Calculated properties

We ran DFT (r2SCAN) on a ThSi2(10-10) slab [P6/mmm] and found that its work function is 4.39 eV.
We ran DFT (r2SCAN) on the (110) surface of Ti3SbN [Pm-3m] and found that its work function is 3.16 eV.
When a Sc3Ni3Ga(011) slab [Cmcm] (no spin) is calculated with DFT (r2SCAN), the work function is 3.20 eV.
When the (111) surface of CaCoSi2 [P21/m] (no spin) is calculated with DFT (r2SCAN), the work function is 3.80 eV.
We ran DFT (r2SCAN) on the (10-11) surface of La2RhSi3 [P6/mmm] and found that its work function is 2.99 eV.
We ran DFT (r2SCAN) on a Ti2Cr3Pt3(112) slab [Pmmm] and found that its work function is 4.57 eV.
We ran DFT (r2SCAN) on a Hf2ZrB6(10-12) slab [P6/mmm] and found that its work function is 3.94 eV.
We ran DFT (LDA) on the (110) surface of CeN [Fm-3m] and found that its work function is 2.19 eV.
When a Mg2MnGa3(110) slab [Cmcm] is calculated with DFT (r2SCAN), the work function is 3.92 eV.
We ran DFT (r2SCAN) on a Fe2Be(100) slab [I4/mcm] and found that its work function is 4.33 eV.
We ran DFT (r2SCAN) on the (301) surface of Zr2Ir [I4/mcm] and found that its work function is 3.64 eV.
We ran DFT (r2SCAN) on a ZrCuSn(013) slab [Pnma] and found that its work function is 4.20 eV.